Computed values

r2SCAN predicts that a neutral Al vacancy (site 2 of 3) in Al3In4P7 (R3m) (42-atom host supercell, chemical potentials taken from the elemental phases) (remark: doubtful: a label or description may not fit the structure that was computed) has a formation energy of 4.77 eV.
PBEsol gives CoCuSn2 (P-6m2) an elastic stiffness constant C33 of 178.1 GPa, an elastic stiffness constant C44 of 72.79 GPa, a VRH Poisson's ratio of 0.318, a v_L (polycrystal) of 4.550 km s⁻¹, a transverse acoustic velocity v_T in polycrystalline form of 2.350 km s⁻¹ and an elastic Debye temperature θ_D of 303.0 K.
r2SCAN gives Bi on the Si site (next to 2 Co, 2 Ni and 1 Si) in Ni3CoHf2Si4 (P-4m2) (x_Bi = 6.25%) a mean density of states in a window of roughly ±0.4 eV centred on E_F of 0.453 states/eV per atom, a DOS spin polarization near E_F of 2.18 % and a largest single-site spin moment (m_max) of 0.991 μB.
PET-MAD-S 1.6 (machine-learned potential) predicts that Ag2CuPd6V3 (Cmmm) has an incompressibility of 148 GPa.